Calculated properties

1. Rb6OSI2 (space group Fm-3m): HSE06 theoretical least direct gap 1.96 eV, theoretical band gap with spin-orbit coupling 1.95 eV, theoretical least direct gap with spin-orbit coupling 1.95 eV
2. barium oxychloride (space group P63mc): HSE06 theoretical least direct gap 6.07 eV, theoretical band gap with spin-orbit coupling 5.95 eV